Calculated properties

Q: What does LAK on r2SCAN geometries give for a Ga atom (with a share of the trapped electrons; neighbours O at 1.88, 1.89, 2.17 and 2.28 Å; nearest metal Zn at 2.30 Å; 2.79 Å from the defect) at an O vacancy holding one H (charge -1; as H on metal; the missing O was bonded to 3 Ga; nearest metals Ga at 1.5 Å, Ga at 2.0 Å, Zn at 2.7 Å, Ga at 2.8 Å and Zn at 3.4 Å) in amorphous Ga-Zn oxide (Ga:Zn = 2:1) (remark: such values missed their lab check; a learned potential made the glass; metals trap two of the electrons; the sign means little, as η is near 1)?
A: The gallium-71 quadrupolar coupling C_Q is 35.5 MHz and the η_Q is 0.95.

Task: estimate the LAK on r2SCAN geometries result for a Ga atom (bonded to 5 O; 3.73 Å from the defect) at interstitial H (charge +1; as a hydroxyl; nearest metals Ga at 2.5 Å, Ga at 2.5 Å, Ga at 2.8 Å, Zn at 3.1 Å and Zn at 3.3 Å) in amorphous Ga-Zn-O with Ga:Zn = 5:1 (remark: such values missed their lab check; a learned potential made the glass; the sign means little, as η is near 1).
Answer: gallium-71 quadrupolar coupling C_Q -23.2 MHz